First-principles data

compound  system  method  remark  thermochemical threshold energy at 0 K [eV]
reaction TiF2(NH3)(g) + e⁻ → TiF(NH3)⁺(g) + F(g) + 2e⁻  -  B2GP-PLYP-D3(BJ)//ωB97X-D3(BJ)  not checked against measurements  12.42
fragmentation of an isolated Mg(SiH3)Cl molecule into MgCl⁻ and SiH3 upon electron attachment  -  B2GP-PLYP-D3(BJ)//ωB97X-D3(BJ)  not checked against measurements  0.99
the gas-phase dissociative electron attachment e⁻ + ClNO2 → NO2 + Cl⁻  -  PBE0-D3(BJ)//ωB97X-D3(BJ)  not checked against measurements  -2.02
ion-pair production in the gas phase (e + OsOF → OsO⁺ + F⁻ + e)  -  PBE0-D3(BJ)//ωB97X-D3(BJ)  not checked against measurements; a ground state's spin is unsure  10.78
dissociative electron attachment to gas-phase MgI(NH2) forming NH2⁻ and MgI  -  CCSD(T)//ωB97X-D3(BJ)  not checked against measurements  2.84
the gas-phase dissociative electron attachment e⁻ + CrO2Cl → CrO2⁻ + Cl  -  ωB97M-V//ωB97X-D3(BJ)  not checked against measurements; the double hybrid and the other functionals disagree  0.97
gas-phase electron-impact dissociative ionization e + Ir(CO)(PF3) → Ir(CO)⁺ + PF3 + 2e  -  CCSD(T)//ωB97X-D3(BJ)  not checked against measurements  10.51
gas-phase ion-pair formation e⁻ + InMeBr2 → InMeBr⁺ + Br⁻ + e⁻  -  ωB97M-V//ωB97X-D3(BJ)  not checked against measurements  6.96
dissociative electron attachment to gas-phase HNC yielding H⁻ and CN  parent molecule: hydrogen isocyanide  r2SCAN-D4//ωB97X-D3(BJ)  not checked against measurements  4.01
the gas-phase ion-pair formation e⁻ + tBuCl → CH3CCl(CH2)CH3⁺ (rearranged) + H⁻ + e⁻  parent molecule: tert-butyl chloride  ωB97M-V//ωB97X-D3(BJ)  not checked against measurements  10.45
the gas-phase dissociative ionization e⁻ + 4-NCC6H4NH2 → C7H4N⁺ (SMILES N#Cc1cc[c]cc1) + NH2 + 2 e⁻  parent molecule: 4-aminobenzonitrile  B2GP-PLYP-D3(BJ)//ωB97X-D3(BJ)  this method's mean absolute error is over its lab check's limit  13.34
ion-pair production in the gas phase (e + MoOF → MoO⁺ + F⁻ + e)  -  ωB97M-V//ωB97X-D3(BJ)  not checked against measurements; a ground state's spin is unsure  10.21
gas-phase dissociative ionization e⁻ + NHtBu → tBu⁺ + NH + 2 e⁻  parent molecule: tert-butylaminyl radical  ωB97M-V//ωB97X-D3(BJ)  not checked against measurements  9.91
gas-phase dissociative electron attachment e⁻ + SbMe2(SMe) → SbMe(SMe)⁻ + CH3  -  PBE0-D3(BJ)//ωB97X-D3(BJ)  not checked against measurements  1.12
the gas-phase dissociative ionization e⁻ + NH2I → NHI⁺ + H + 2 e⁻  -  PBE0-D3(BJ)//ωB97X-D3(BJ)  not checked against measurements; a ground state's spin is unsure  13.41
the gas-phase dissociative electron attachment e⁻ + BH2(tBu) → BH(tBu) + H⁻  -  ωB97M-V//ωB97X-D3(BJ)  not checked against measurements  3.74
dissociative ionization of gaseous InOF into InF + O⁺ + 2 e⁻ by electron impact  -  PBE0-D3(BJ)//ωB97X-D3(BJ)  not checked against measurements  15.72
the gas-phase dissociative ionization e⁻ + SeH(NEtMe) → Se(NEtMe)⁺ + H + 2 e⁻  -  r2SCAN-D4//ωB97X-D3(BJ)  not checked against measurements  10.22
reaction AsO2(OH)(g) + e⁻ → AsO(OH)⁺(g) + O(g) + 2e⁻  -  PBE0-D3(BJ)//ωB97X-D3(BJ)  not checked against measurements  13.22
ion-pair production in the gas phase (e + HfFCl2 → HfFCl⁺ + Cl⁻ + e)  -  r2SCAN-D4//ωB97X-D3(BJ)  not checked against measurements  9.24
fragmentation of an isolated W(CO)3(N2) molecule into W(CO)3⁻ and N2 upon electron attachment  -  PBE0-D3(BJ)//ωB97X-D3(BJ)  not checked against measurements  -0.69
gas-phase dissociative ionization e⁻ + Si(vinyl)F → Si(vinyl)⁺ + F + 2 e⁻  -  r2SCAN-D4//ωB97X-D3(BJ)  not checked against measurements  13.07
gas-phase dissociative electron attachment e⁻ + Se(vinyl)Cl → SeCl + C2H3⁻  -  r2SCAN-D4//ωB97X-D3(BJ)  not checked against measurements  2.43
the gas-phase dissociative ionization e⁻ + CoCl2(C2H4) → CoCl2 + C2H4⁺ + 2 e⁻  -  r2SCAN-D4//ωB97X-D3(BJ)  not checked against measurements  10.83